Computed values

* CuAl2 (I4/mcm), substitutional-interstitial Mn-F pair (Mn on the Cu site), θ phase, supercell of 96 sites, pair separation 4.59 Å, no common host neighbour, F coordinated by 2 Al: r²SCAN (remark: leaves out electrons at density maxima between the atoms) q_Bader(Mn) -1.91 e, q_Bader(F) -1.02 e